Computed values

Formula; Symmetry; Case; experimental value; Theory; Result
Pt6InSn; P4/mmm; -; -; DFT (PBEsol); calculated band gap 0.00 eV
ordered In₀.₅Al₀.₅F₃; P312, no. 149; -; -; DD-r2SCANH with spin-orbit coupling; excess of the least direct gap over the band gap by DD-r2SCANH 0.25 eV
As3 Sc4 Te1(0001) surface; R3̄m, no. 166; -; -; DFT (PBEsol); surface energy 1.11 J/m2
B1 Be1 Fe1; Cmcm, no. 63; -; -; r2SCAN meta-GGA; volume 8.0 Å³/atom
gadolinium aluminate perovskite; -; -; ordered moment = 6.1 μB (for Gd, below 0.83 of the Néel temperature, neutron diffraction); r2SCAN meta-GGA; "largest atomic moment 6.86 μB; magnetisation 0.00 T; lead of parallel spins over the best other order -2 meV per magnetic atom"
O2 Sn1 Zn1; Pca2₁, no. 29; -; -; HSE06 hybrid DFT; volume 16.6 Å³/atom
Al1 Se2 Tl1; I4/mcm, no. 140; carriers: both; -; HSE06 hybrid DFT; "least vertical distance from the electrons' band to the next, near its edge, in HSE06 2.68 eV; least vertical distance from the electrons' band to the next, near its edge, in HSE06, up to 5 eV 2.68 eV; hole mass in HSE06, in the lightest direction 0.36 mₑ; hole mass in HSE06, in the heaviest direction 2.83 mₑ; density-of-states mass of the holes in HSE06 1.11 mₑ; assured density-of-states mass of the holes in HSE06 1.11 mₑ"
BaSbO3; Fm-3m; (111) surface; -; r2SCAN meta-GGA; surface energy 0.28 J/m2
Sc3Cu3Sb4; I-43d; -; -; r2SCAN meta-GGA; formation energy -0.62 eV/atom
Cu2 Hg1 Se4 Sn1; P4̄2m, no. 111; -; -; r2SCAN+rVV10; formation energy -0.31 eV/atom
Al2 Mg1 N9 Zr6; R3m, no. 160; -; -; r2SCAN meta-GGA; "density 5.85 g/cm³; energy above competing phases 70 meV/atom; cohesive energy 6.53 eV/atom; states at Fermi level 0.20 per eV per atom"
Hf1 N3 Sc3; I4̄3m, no. 217; -; -; r2SCAN meta-GGA; bulk modulus 166 GPa
Ge1 Hf2 O12 Ti3; P1̄, no. 2; -; -; HSE06, on the structure from r2SCAN; electronic permittivity in HSE06 4.97
Al3 Ge1 Mg1 N5(102) surface; P2₁, no. 4; -; -; DFT (PBEsol); surface energy 2.03 J/m2
Se2 Sr1; I4/mcm, no. 140; -; -; r2SCAN+rVV10; calculated least direct gap 1.89 eV
Mn1 O4 Ti1; Cmmm, no. 65; -; -; derived from displacements and Berry phases for the dielectric response (r2SCAN); lowest polar vibration 123 cm⁻¹